DFT results

Compound	Space group	System	observed	Theory	Remark	Result
K2SnSeTe	P21/m, #11	+0.75% uniaxial deformation along [010]	-	hybrid DFT (HSE06)	-	calculated direct gap E_g,dir 1.536 eV; strain-induced change in total energy 0.138 meV per atom; uniaxial stress (tension positive) 0.231 GPa
Sb3Ga2P2As3	Cm, #8	-	-	DFT (r2SCAN)	doubtful: it relaxed to a cell whose proportions differ from the given one's by over 8%	calculated direct gap E_g,dir 0.582 eV
C10H12N2	Cc, #9	under 2 GPa pressure	-	evGW@r²SCAN	-	calculated direct gap E_g,dir 5.569 eV
AlGaTe2	Cm	+3% biaxial strain in the (001) plane	-	DD-r²SCANH	-	calculated direct gap E_g,dir 1.484 eV
Mg2Hg3SeSTe3	C2221, #20	-	-	GW (G₀W₀@r²SCAN)	-	calculated direct gap E_g,dir 0.982 eV
Al3Sc2In2N7	I4/mmm	+1.5% biaxial strain in the (001) plane	-	MN15-L	-	calculated direct gap E_g,dir 1.389 eV
LiAuF2	R-3m	-	-	hybrid DFT (HSE06)	-	calculated direct gap E_g,dir 3.691 eV; directionally averaged hole effective mass (harmonic mean) 0.534 m0
Sn3Ge3Se5Te	P4mm, #99	ε_biax = +1.6% in the (001) plane	-	hybrid DFT (HSE06)	-	calculated direct gap E_g,dir 0.607 eV; strain-induced change in total energy 5.229 meV per atom; average in-plane stress (tensile positive) 2.036 GPa
rubidium chloride RbCl3	R-3m, #166	same cell size and shape as KCl3	-	DFT (r2SCAN)	-	calculated direct gap E_g,dir 3.235 eV
rubidium potassium titanium chloride RbKTiCl6	I-4, #82	-	-	RS-DDH+SOC	-	calculated direct gap E_g,dir 4.717 eV
beta-krypton difluoride	-	-	-	DFT (LDA)	-	calculated direct gap E_g,dir 3.258 eV
MgHg3SeTe3	P3m1	-	-	M06-SX	-	calculated direct gap E_g,dir 0.313 eV; directionally averaged hole effective mass (harmonic mean) 0.110 m0
CaS2C2O6F6	R-3, #148	ε_biax = +1.2% in the (0001) plane	-	GW (G₀W₀@HSE06)	-	calculated direct gap E_g,dir 10.78 eV
Ca2SbI	P3m1, #156	same cell size and shape as Ca2BiI	-	AM05	-	calculated direct gap E_g,dir 2.014 eV
C3H20Cl2N2O5Pt	P-1	at 1.5 GPa	-	DD-r²SCANH	-	calculated direct gap E_g,dir 5.608 eV
cesium bismuth telluride (CsBi4Te6)	C2/m, #12	-	band gap 0.08 eV (approximate)	HSEsol	-	calculated direct gap E_g,dir 0.776 eV; directionally averaged hole effective mass (harmonic mean) 0.181 m0